r2SCAN+rVV10, with faces that a learned potential relaxed and DFT didn't predicts that KTl3MnV2TeO12 (space group P1) has a 5 nm particle formation energy from slabs optimized with a machine learning potential rather than DFT of -1.785 eV atom⁻¹.

r2SCAN, with faces that a learned potential relaxed and DFT didn't predicts that α-gadolinium(III) sulfide has a 5 nm particle formation energy from slabs optimized with a machine learning potential rather than DFT of -2.184 eV atom⁻¹.

r2SCAN+U+rVV10, with faces that a learned potential relaxed and DFT didn't gives cubic strontium titanium trioxide a 5 nm particle formation energy from slabs optimized with a machine learning potential rather than DFT of -3.359 eV atom⁻¹.

r2SCAN, with faces that a learned potential relaxed and DFT didn't gives Na2CaSi3B3 (space group P6_3/mcm) (face: (0 0 1)) a 5 nm particle formation energy from slabs optimized with a machine learning potential rather than DFT of -0.007 eV atom⁻¹.

r2SCAN, with faces that a learned potential relaxed and DFT didn't gives Pd22Se3 (space group C222) a 5 nm particle formation energy from slabs optimized with a machine learning potential rather than DFT of 0.078 eV atom⁻¹.

r2SCAN, with faces that a learned potential relaxed and DFT didn't predicts that Sr3AlHO4 (space group I4/mcm) (face: (0 0 1)) has a 5 nm particle formation energy from slabs optimized with a machine learning potential rather than DFT of -2.642 eV atom⁻¹.

r2SCAN, with faces that a learned potential relaxed and DFT didn't predicts that Hf4Ti3In2PbB6N2 (space group P3m1) (face: (1 1 0)) has a 5 nm particle formation energy from slabs optimized with a machine learning potential rather than DFT of -0.842 eV atom⁻¹.

rev-vdW-DF2, with faces that a learned potential relaxed and DFT didn't predicts that Bi6Zr5Se16 (space group C2/m) has a 5 nm particle formation energy from slabs optimized with a machine learning potential rather than DFT of -0.748 eV atom⁻¹.

r2SCAN+rVV10, with faces that a learned potential relaxed and DFT didn't predicts that Na2Sr4Zn5Si5 (space group R3m) has a 5 nm particle formation energy from slabs optimized with a machine learning potential rather than DFT of -0.293 eV atom⁻¹.

r2SCAN, with faces that a learned potential relaxed and DFT didn't predicts that Sr3GaN3 (space group P63/m) has a 5 nm particle formation energy from slabs optimized with a machine learning potential rather than DFT of -0.662 eV atom⁻¹.

r2SCAN, with faces that a learned potential relaxed and DFT didn't gives Ru2O2F5 (space group P-1) a 5 nm particle formation energy from slabs optimized with a machine learning potential rather than DFT of -1.579 eV atom⁻¹.